{"formula": "BiRa2I", "sg": "R-3m, #166", "xc": "r2SCAN shifted to the HSE06 gap with spin–orbit coupling", "computed absorption onset energy minus bandgap [eV]": 0.10, "lowest photon energy with direct absorption coefficient α_dir ≥ 10 μm⁻¹ [eV]": 1.73, "α_dir(589 nm) [per μm]": 14, "ideal PCE at 0.5 μm absorber thickness (direct transitions only) [%]": 28.3}
{"formula": "scheelite-type potassium tetraoxoruthenate(VII)", "xc": "r2SCAN shifted to the HSE06 gap", "computed absorption onset energy minus bandgap [eV]": 0.17, "lowest photon energy with direct absorption coefficient α_dir ≥ 10 μm⁻¹ [eV]": 1.77, "α_dir(589 nm) [per μm]": 2.5, "ideal PCE at 0.5 μm absorber thickness (direct transitions only) [%]": 9.7}
{"formula": "PdK4As2S8", "sg": "P-1, #2", "xc": "r2SCAN+rVV10 shifted to the HSE06 gap", "computed absorption onset energy minus bandgap [eV]": 0.22, "lowest photon energy with direct absorption coefficient α_dir ≥ 10 μm⁻¹ [eV]": 3.51, "α_dir(589 nm) [per μm]": 0.00, "ideal PCE at 0.5 μm absorber thickness (direct transitions only) [%]": 5.1}
{"formula": "MoS2Br12", "sg": "C2/m, #12", "xc": "r2SCAN+U+rVV10 shifted to the HSE06 gap", "computed absorption onset energy minus bandgap [eV]": 0.10, "lowest photon energy with direct absorption coefficient α_dir ≥ 10 μm⁻¹ [eV]": 2.63, "α_dir(589 nm) [per μm]": 6.7, "ideal PCE at 0.5 μm absorber thickness (direct transitions only) [%]": 26.9}
{"formula": "Sr3Te2Se", "sg": "Immm, #71", "xc": "r2SCAN+rVV10 shifted to the HSE06 gap", "computed absorption onset energy minus bandgap [eV]": 0.71, "lowest photon energy with direct absorption coefficient α_dir ≥ 10 μm⁻¹ [eV]": 3.43, "α_dir(589 nm) [per μm]": 0.00, "ideal PCE at 0.5 μm absorber thickness (direct transitions only) [%]": 2.2}
{"formula": "Sc2MgBr6", "sg": "C2/m, #12", "xc": "r2SCAN+rVV10 shifted to the HSE06 gap", "computed absorption onset energy minus bandgap [eV]": 0.12, "lowest photon energy with direct absorption coefficient α_dir ≥ 10 μm⁻¹ [eV]": 0.99, "α_dir(589 nm) [per μm]": 5.7, "ideal PCE at 0.5 μm absorber thickness (direct transitions only) [%]": 25.1}
{"formula": "MoAcBa2O6", "sg": "P2_1/c, #14", "xc": "r2SCAN+U shifted to the HSE06 gap", "computed absorption onset energy minus bandgap [eV]": 0.58, "lowest photon energy with direct absorption coefficient α_dir ≥ 10 μm⁻¹ [eV]": 1.99, "α_dir(589 nm) [per μm]": 5.7, "ideal PCE at 0.5 μm absorber thickness (direct transitions only) [%]": 9.1}
{"formula": "BaZnGeSe4", "sg": "Ama2", "xc": "r2SCAN+rVV10 shifted to the HSE06 gap", "computed absorption onset energy minus bandgap [eV]": 0.69, "lowest photon energy with direct absorption coefficient α_dir ≥ 10 μm⁻¹ [eV]": 3.44, "α_dir(589 nm) [per μm]": 0.00, "ideal PCE at 0.5 μm absorber thickness (direct transitions only) [%]": 3.0}
{"formula": "CoAgO3", "sg": "P-1, #2", "xc": "r2SCAN+U shifted to the HSE06 gap", "computed absorption onset energy minus bandgap [eV]": 0.00, "lowest photon energy with direct absorption coefficient α_dir ≥ 10 μm⁻¹ [eV]": 1.37, "α_dir(589 nm) [per μm]": 56, "ideal PCE at 0.5 μm absorber thickness (direct transitions only) [%]": 32.5}
{"formula": "Ba2BiAt", "sg": "R-3m", "xc": "r2SCAN+rVV10 shifted to the HSE06 gap", "computed absorption onset energy minus bandgap [eV]": 0.11, "lowest photon energy with direct absorption coefficient α_dir ≥ 10 μm⁻¹ [eV]": 1.93, "α_dir(589 nm) [per μm]": 13, "ideal PCE at 0.5 μm absorber thickness (direct transitions only) [%]": 28.3}
{"formula": "GaRh2Nb2Sb", "sg": "I-42d, #122", "xc": "r2SCAN shifted to the HSE06 gap", "computed absorption onset energy minus bandgap [eV]": 0.35, "lowest photon energy with direct absorption coefficient α_dir ≥ 10 μm⁻¹ [eV]": 1.89, "α_dir(589 nm) [per μm]": 24, "ideal PCE at 0.5 μm absorber thickness (direct transitions only) [%]": 22.9}
{"formula": "NbHTeSe", "sg": "R3m, #160", "xc": "r2SCAN+rVV10 shifted to the HSE06 gap", "computed absorption onset energy minus bandgap [eV]": 0.53, "lowest photon energy with direct absorption coefficient α_dir ≥ 10 μm⁻¹ [eV]": 2.56, "α_dir(589 nm) [per μm]": 0.00, "ideal PCE at 0.5 μm absorber thickness (direct transitions only) [%]": 13.4}